First-principles data

Calculations on a (11-20)-oriented surface of CdHgSeTe (space group #160) (8.9 Å thick layer) with PBEsol yield a γ<sub>surf</sub> of 0.22 J m-2.
With PET-OMAD-S (machine-learned potential), we obtain for a (010)-oriented surface of Al<sub>2</sub>BaSi<sub>2</sub> (space group #62) (4.3 Å thick layer) a γ<sub>surf</sub> of 0.82 J m-2.
With LDA, we obtain for a (100)-oriented surface of GeSi<sub>3</sub>TiZr (space group #5) (8.7 Å thick layer) (remark: doubtful: it includes the strain energy of another functional's geometry) a γ<sub>surf</sub> of 1.78 J m-2.
Calculations on a (0001)-oriented surface of corundum-type indium sesquioxide (12.1 Å thick layer) with MACE-MPA-0 (machine-learned potential) yield a γ<sub>surf</sub> of 1.15 J m-2.
With PBEsol, we obtain for the (110) surface of zinc-blende GaP (space group F-43m) (3.8 Å film) a γ<sub>surf</sub> of 0.71 J m-2. Experiment gives it a surface energy of 1.9 J/m² (zinc-blende, (110) face).
With PBEsol, we obtain for a (001)-oriented surface of galena (lead sulphide) (space group #225) (12.0 Å thick layer) a γ<sub>surf</sub> of 0.24 J m-2.
With MACE-MPA-0 (machine-learned potential), we obtain for a (11-20)-oriented surface of N<sub>3</sub>TiVZr (space group #156) (9.1 Å thick layer) a γ<sub>surf</sub> of 1.96 J m-2.
With revPBE, we obtain for the (100) surface of Hg5Se2Te3 (space group C2) (5.1 Å film) (remark: doubtful: it includes the strain energy of another functional's geometry) a γ<sub>surf</sub> of 0.19 J m-2.
Calculations on a (100)-oriented surface of Sb<sub>2</sub>Sn<sub>2</sub>Ti<sub>3</sub> (space group #12) (13.1 Å thick layer) with PBEsol yield a γ<sub>surf</sub> of 1.56 J m-2.
With PET-MAD-S 1.6 (machine-learned potential), we obtain for a (11-20)-oriented surface of Hg<sub>5</sub>SSe<sub>4</sub> (space group #160) (4.3 Å thick layer) a γ<sub>surf</sub> of 0.18 J m-2.
Calculations on a (010)-oriented surface of O<sub>4</sub>VW (space group #65) (13.5 Å thick layer) with PBE (remark: doubtful: it includes the strain energy of another functional's geometry) yield a γ<sub>surf</sub> of 0.73 J m-2.
Calculations on a (11-20)-oriented surface of SSeZn<sub>2</sub> (space group #160) (7.9 Å thick layer) with PBE yield a γ<sub>surf</sub> of 0.33 J m-2.
With RPBE, we obtain for the (001) surface of RbF (space group Fm-3m) (16.4 Å film) (remark: doubtful: it includes the strain energy of another functional's geometry) a γ<sub>surf</sub> of 0.00 J m-2.
With SevenNet-l3i5 (machine-learned potential), we obtain for a (11-20)-oriented surface of AlInO<sub>3</sub> (space group #161) (5.2 Å thick layer) a γ<sub>surf</sub> of 1.09 J m-2.
Calculations on a (110)-oriented surface of B2 MnNi (8.1 Å thick layer) with PBEsol yield a γ<sub>surf</sub> of 2.01 J m-2.
With PBE, we obtain for a (010)-oriented surface of AgCuSe<sub>3</sub>Sn (space group #8) (6.2 Å thick layer) (remark: doubtful: it includes the strain energy of another functional's geometry) a γ<sub>surf</sub> of 0.26 J m-2.
With PBE, we obtain for the (11-20) surface of Ga2Al2As3Sb (space group R3m) (10.4 Å film) a γ<sub>surf</sub> of 0.53 J m-2.
With PBEsol, we obtain for a (11-20)-oriented surface of AlAs<sub>4</sub>Ga<sub>3</sub> (space group #156) (8.0 Å thick layer) a γ<sub>surf</sub> of 0.63 J m-2.
Calculations on the (110) surface of CSi2 (space group Imma) (11.3 Å film) with non-SCC DFTB (tight binding) (remark: doubtful: the cell isn't fully relaxed) yield a γ<sub>surf</sub> of 0.62 J m-2.
Calculations on a (110)-oriented surface of half-Heusler CuMgSn (8.8 Å thick layer) with PBE yield a γ<sub>surf</sub> of 0.87 J m-2.
Calculations on a (010)-oriented surface of CoCuSi<sub>2</sub> (space group #26) (11.3 Å thick layer) with AM05 (remark: doubtful: it includes the strain energy of another functional's geometry) yield a γ<sub>surf</sub> of 2.01 J m-2.
Calculations on a (11-20)-oriented surface of AlInN<sub>2</sub> (space group #160) (6.6 Å thick layer) with r2SCAN yield a γ<sub>surf</sub> of 1.60 J m-2.
With PBE, we obtain for a (100)-oriented surface of HfNZr (space group #31) (6.6 Å thick layer) a γ<sub>surf</sub> of 2.24 J m-2.
Calculations on a (010)-oriented surface of CN<sub>2</sub>Ta<sub>3</sub> (space group #40) (4.5 Å thick layer) with PBEsol (remark: doubtful: it includes the strain energy of another functional's geometry) yield a γ<sub>surf</sub> of 3.87 J m-2.